Simulation summary

1. rutile SnO$_{2}$, Zn–Zn complex (Zn$_\text{Sn}$–Zn$_\text{Sn}$), net charge -3, electron spin 1/2, roughly Cs local symmetry: PBEsol on HSE06 geometries (remark: a mean over unlike nuclei or directions; another electronic state than HSE06's) N↑ − N↓ summed over all O atoms 0.93 electrons, N↑ − N↓ summed over all Sn atoms -0.01 electrons, N↑ − N↓ summed over all Zn atoms 0.08 electrons
2. monoclinic HfO$_{2}$(-111) with a hydroxylated surface of 2.3 μ1-OH and 2.3 bridging OH per nm², in which 0.8 OH per nm² were replaced by Cl, recoil ejection of Hf from the surface, kick along the outward normal to the Hf atom, which has 6 Hf-O and 1 Hf-Cl bonds to the surface and lies 1.91 Å below the highest atom, 1.31 nm² cell at 0 K, one trajectory after a recoil of 23.75 eV, the departing fragment being the kicked atoms with any ligands that hung on them, less any that have broken away: r2SCAN molecular dynamics local magnetic moment of the ejected fragment (atomic spheres) at 10.3 fs 0.00 μB, local magnetic moment of the ejected fragment (atomic spheres) at 20.8 fs 0.00 μB, local magnetic moment of the ejected fragment (atomic spheres) at 32.8 fs 0.00 μB, local magnetic moment of the ejected fragment (atomic spheres) at 46.3 fs 0.00 μB, local magnetic moment of the ejected fragment (atomic spheres) at 64.3 fs 0.00 μB, local magnetic moment of the ejected fragment (atomic spheres) at 86.8 fs 0.00 μB
3. Mg/Ge co-doped zinc-blende GaN (25% Mg and 25% Ge, as fractions of cation sites), stress-free, Ga$_{24}$Mg$_{12}$Ge$_{12}$N$_{48}$ SQS supercell, one configuration: r2SCAN+rVV10 effective coordination number of N 3.8, mean bond length at N sites 1.941 Å
4. amorphous InGaZnO$_{4}$ surface model (OH coverage = 6.9 nm⁻²), band of the Ga-O stretch of O bonded to Ga, Hf, In and Zn (mixed with the Zn-O stretch of O bonded to Ga, Hf, In and Zn; one mode per cell) at the reacting site after the step O-HfCl3* + H2O → O-HfCl2(OH)* + HCl (earlier: HfCl4 binds at O-H and loses Cl as HCl), 1.2 nm² surface cell: r2SCAN+rVV10 (remark: not checked against measurements; one small patch, and a learned potential made the glass; other bonds also changed, which the equation doesn't show; the product may have lower forms) integrated IR absorption intensity per cell, polarised along the surface normal 1.3 km/mol
5. CdTe, N on the Te site (N$_\text{Te}$): DD-RSH-CAM nearest-neighbour distance d$_{NN}$ of N (neighbour: Cd), charge -1 2.19 Å, N dopant offset from the lattice site at q = -1 0.01 Å
6. argutite (GeO$_{2}$), Ir on the Ge site (Ir$_\text{Ge}$), charge 0, spin 1/2, about D2h symmetry, nucleus: O with 3 Ge at 1.86 to 1.92 Å, 3.47 Å from the atom with the most spin, mean of 4 alike: DFT-HSE06 ¹⁷O isotropic hyperfine coupling constant 0.91 MHz, ¹⁷O anisotropic hfi parameter (A∥ − a)/2 0.25 MHz, oxygen-17 quadrupole coupling constant (QCC) 7.99 MHz, asymmetry parameter of the electric-field-gradient (EFG) tensor 0.04, atomic spin population (Voronoi partitioning) 0.001 electrons, net p-electron spin within the atom's projector augmented-wave sphere 0.001 electrons
7. freestanding (111)-oriented Hf$_{0.5}$Zr$_{0.5}$O$_{2}$ thin film 6 cation layers thick, cut from the ferroelectric orthorhombic Pca2_1 phase, polar axis c, Hf and Zr in alternate planes, with 1 × (OH⁻ added on the positive face and H⁺ added on the negative face), doped with 1 Ti for Hf per 45 Å² cell, dopants in the middle layers: LDA on r2SCAN+rVV10 geometries (remark: not checked against measurements; sensitive to the arrangement of H; its sign can depend on which middle layer the dopants took) change in the vacuum level difference across the slab relative to the undoped slab (positively polarised face minus negatively polarised face) -0.06 eV
8. gas-phase addition Mo((CH3)3CN)2Cl2 + H2O → Mo((CH3)3CNH)((CH3)3CN)(OH)Cl2: ωB97X-D3(BJ) interatomic distance of the former H–O bond in the product 4.37 Å, MBO of the broken H–O bond in the product 0.00, r(Mo–O) for the bond formed in the product 1.91 Å, Mayer bond order (MBO) of the newly formed Mo–O bond in the product 0.99, r(H–N) for the bond formed in the product 1.01 Å, Mayer bond order (MBO) of the newly formed H–N bond in the product 0.94
9. cubic RuAl (Pm-3m), Os diffusing by the vacancy mechanism, replacing ruthenium, with a ruthenium-site vacancy as its partner: RPBE on r2SCAN geometries (remark: the same calculation in r2SCAN missed its lab check) Q at fixed vacancy concentration 2.39 eV
10. tetragonal ordered Ga$_{0.5}$Al$_{0.5}$Sb (P-4m2), Fe at an interstitial site (Fe$_\text{i}$), ordered alloy, chemical potentials referenced to the elemental phases: rev-vdW-DF2 with HSE06 band edges (remark: a lower state may be missing; not checked against measurements) formation energy with the Fermi level at midgap 2.22 eV, equilibrium charge state for a mid-gap Fermi level 1 e
11. reaction Ni(CO)4* → Ni(CO)3* + CO* on Ni-terminated δ-Ni2Si(100) (axes b < a < c) precovered with 22.9 Ni per nm², supercell area of 1.05 nm²: harmonic transition-state theory on optB88-vdW//rev-vdW-DF2 (remark: the same calculation in rev-vdW-DF2 missed its lab check on clean surfaces' barriers; it may split as it lands; may be too fast, as any rise to the separated fragments isn't counted) log10 of the forward rate coefficient in s⁻¹ at 200 °C 12.5, log10 of the forward rate coefficient in s⁻¹ at 300 °C 12.5, log10 of the forward rate coefficient in s⁻¹ at 400 °C 12.5
12. amorphous Hf2Si2O5N2, reaction Si-O + H2 → Si-H + H-O of one molecule with one Si-O bond, at one 1.66 Å bond picked as typical, with the attacked Si bonded to 2 O and 2 N, and the leaving O to 1 Si and 2 Hf at angles of 92° and 97° to the bond: r2SCAN on r2SCAN+rVV10 geometries (remark: the same calculation in r2SCAN+rVV10 missed its lab check on reaction energies; a learned potential made the glass; other bonds change too; the search is unsure in glasses with a metal) reaction energy relative to the gas-phase molecule and the pristine glass (negative = exothermic) 1.98 eV
13. Rh(111) with no preadsorbed species, band of the skeletal bend at CH bonded to two C and Co (mixed with the antisymmetric Co-C stretch of CH bonded to two C and Co; 2 modes per cell) at the reacting site after the step CoCp(CO)2 → Co(C5H5)(CO)* + CO*, 1.0 nm² surface cell: rev-vdW-DF2 (remark: such values missed their lab check in r2SCAN+rVV10; the product may have lower forms) harmonic vibrational frequency (intensity-weighted average) 566 cm⁻¹
14. atomic H on Ir (111) pre-dosed with Me-amd at 2.5 nm⁻², 1.61 nm² cell, Me-amd: N,N'-dimethylacetamidinate: rev-vdW-DF2 (remark: this method missed its lab check on clean surfaces; the clean surface's cell may differ in width) ΔΔE_ads vs. clean surface (positive = weaker binding) 0.01 eV
15. the reaction Ru(C6H6)(tmm)* → Ru(cyclo[CCHCHCHCHCH])(tmm)* + H* on Ru(0001) precovered with 7.5 NH per nm², 1.59 nm² cell, tmm: trimethylenemethane: harmonic transition-state theory on optB88-vdW//rev-vdW-DF2 (remark: the same calculation in rev-vdW-DF2 missed its lab check on clean surfaces' barriers; the layer has a lower arrangement that the search missed; the barrier may be too high, as the path starts above the reactants' lowest state; may be too fast, as any rise to the separated fragments isn't counted) log10 of the forward rate coefficient in s⁻¹ at 200 °C 7.7, log10 of the forward rate coefficient in s⁻¹ at 300 °C 8.7, log10 of the forward rate coefficient in s⁻¹ at 400 °C 9.3
16. amorphous Ga-Zn oxide (Ga:Zn = 5:1), O atom (neighbours Ga at 1.85 Å (which has 4 O), Ga at 2.02 Å (4 O), Ga at 2.06 Å (5 O), Ga at 2.13 Å (6 O)), defect-free, quenched sample 8: r2SCAN ΔSCF (remark: not checked against measurements; a learned potential made the glass) O 1s core-level shift (CLS) from the mean O binding energy in the pristine film 0.44 eV